Computed values

Q: What does r²SCAN with a full core hole give for the mean spectrum of 8 random O atoms in a-InGaO (In:Ga = 2:1) (non-defective cell, melt-quench realization 7, spectrum broadened by 1 eV, photon energies calibrated using the experimental ZnO peak) (remark: such values missed their lab check; a learned potential made the glass)?
A: The oxygen K-edge XAS onset (0.25 Mb cross-section threshold) is 531.82 eV, the centroid energy of the O K-edge absorption spectrum between 528 and 548 eV is 538.42 eV, the X-ray absorption peak energy E$_{p}$ (O K edge, 1st of 2 peaks) is 533.8 eV and the E$_{peak}$ (O K-edge XAS, 2nd of 2 peaks) is 538.5 eV.

Q: What does r²SCAN with half a core hole give for an O atom (neighbours Zn at 1.86 Å (which has 4 O), Zn at 1.89 Å (4 O), Zn at 1.89 Å (4 O)) in amorphous oxide with a metal composition of In:Ga:Zn = 1:3:6 (non-defective cell, melt-quench realization 7, spectrum broadened by 1 eV, photon energies calibrated using the experimental ZnO peak) (remark: such values missed their lab check; a learned potential made the glass)?
A: The oxygen K-edge XAS onset (0.25 Mb cross-section threshold) is 531.56 eV, the centroid energy of the O K-edge absorption spectrum between 528 and 548 eV is 539.01 eV, the X-ray absorption peak energy E$_{p}$ (O K edge, 1st of 5 peaks) is 533.5 eV, the E$_{peak}$ (O K-edge XAS, 2nd of 5 peaks) is 536.3 eV, the position of the 3rd of 5 oxygen K-edge X-ray absorption peaks is 537.9 eV and the E$_{peak}$ (O K-edge XAS, peak 4 of 5) is 541.9 eV.

Task: estimate the r²SCAN with half a core hole result for an O atom (neighbours Ga at 1.85 Å (which has 4 O), Zn at 1.94 Å (4 O), Zn at 2.09 Å (4 O), Zn at 2.14 Å (2 O); 2.93 Å from the defect) at an O vacancy (charge 0; the missing O was bonded to 1 Ga and 2 Zn; nearest metals Zn at 1.3 Å, Ga at 1.8 Å, Zn at 2.8 Å, Ga at 3.0 Å and Zn at 3.1 Å) in a-GaZnO (Ga:Zn = 2:1) (smeared by 1 eV, energy axis anchored to the peak position measured for ZnO) (remark: such values missed their lab check; a learned potential made the glass; includes a lasting rearrangement of the glass).
Answer: oxygen K-edge XAS onset (0.25 Mb cross-section threshold) 531.92 eV, centroid energy of the O K-edge absorption spectrum between 528 and 548 eV 538.56 eV, X-ray absorption peak energy E$_{p}$ (O K edge, 1st of 2 peaks) 536.2 eV and E$_{peak}$ (O K-edge XAS, 2nd of 2 peaks) 546.1 eV

Q: What does r²SCAN with a full core hole give for an O atom (neighbours Zn at 1.99 Å (which has 4 O), Zn at 2.09 Å (4 O), In at 2.16 Å (5 O), In at 2.26 Å (5 O)) in low-density amorphous InGaZnO$_{4}$ (5.24 g/cm³) (non-defective cell, melt-quench realization 1, spectrum broadened by 1 eV, photon energies calibrated using the experimental ZnO peak) (remark: such values missed their lab check; a learned potential made the glass)?
A: The oxygen K-edge XAS onset (0.25 Mb cross-section threshold) is 531.71 eV, the centroid energy of the O K-edge absorption spectrum between 528 and 548 eV is 538.47 eV, the X-ray absorption peak energy E$_{p}$ (O K edge, 1st of 4 peaks) is 534.7 eV, the E$_{peak}$ (O K-edge XAS, 2nd of 4 peaks) is 539.4 eV, the position of the 3rd of 4 oxygen K-edge X-ray absorption peaks is 542.8 eV and the E$_{peak}$ (O K-edge XAS, peak 4 of 4) is 546.7 eV.